Within DFT-PBE, HfZr2TiO8 [#111] (remark: doubtful) is found to have a hole eff. mass (directional harmonic avg.) of 2.411 m_0.